When tetragonal Ta3Fe (P4/mmm, no. 123) is calculated with r²SCAN, the magnetic moment per atom is 0.15 Bohr magnetons per atom. When Heusler MgNi2In (Fm-3m, no. 225) is calculated with PET-OMat-S (machine-learned potential) (remark: without LO-TO splitting), the highest-frequency Γ mode without LO–TO splitting is 275 1/cm. When rhombohedral Ti3Co2PtGe3 (R32, no. 155) is calculated with r²SCAN, the average DOS within approximately ±0.4 eV of the Fermi level is 0.511 states/eV per atom, the spin polarization around the Fermi energy is -11.47 %, the highest Gamma-point phonon wavenumber of the calculated cell is 295.7 1/cm, the maximum site-projected spin moment is 1.064 Bohr magnetons and the ΔH_mix relative to TiPtGe (P-6m2) and TiCoGe (P-6m2) is -12.29 meV per atom. We ran r²SCAN+rVV10 on monoclinic Sr2CdI6 (C2/m, no. 12) (on the lattice of Sr2MgI6) and found that its softest optical mode frequency at q = 0 (negative if unstable) is 14.92 1/cm. When trigonal C3Ge2Si (P3m1, no. 156) is calculated with OFR2, the computed E_g^dir is 3.295 eV. We ran MS2 on tetragonal HfCuAl5 (P4/mmm, no. 123) and found that its formation energy is -0.23 eV per atom. We ran PET-OMAD-S (machine-learned potential) on tetragonal Ta3B2 (P4/mbm, no. 127) and found that its K_0 is 247 GPa. When Hg2Mg4S3Se3 (P3m1) is calculated with evGW0@PBEsol, the computed electronic band gap is 1.73 eV. We ran PBEsol on monoclinic GaAlInB2N5 (Cm, no. 8) and found that its K_0 is 225 GPa. We ran SCAN+rVV10 on monoclinic ordered Ba0.2Sr0.4Ca0.4O (C2/m, no. 12) and found that its effective mass of electrons is 0.54 mₑ. When InAl2N3 (I-4m2) (-3% uniaxial strain along [110]) is calculated with PBEsol, the strain energy per atom is 4.748 meV per atom and the uniaxial stress σ (positive in tension) is -3.937 GPa. When tetragonal ordered Mg0.5Zn0.5S (I41/amd, no. 141) is calculated with MACE-MPA-0 (machine-learned potential), the volume per atom is 17.1 Å3/atom.